Calculated properties

crystal & space group & method & density [g/cm3] & mean NN distance [angstrom] & cell length a [angstrom] & lattice parameter b [angstrom] & c [angstrom] & β (conventional cell) [deg] \\
\hline
Ta3WC4 & C2/c, #15 & r2SCAN & 14.66 & 2.196 & 10.86 & 6.306 & 5.434 & 109.4 \\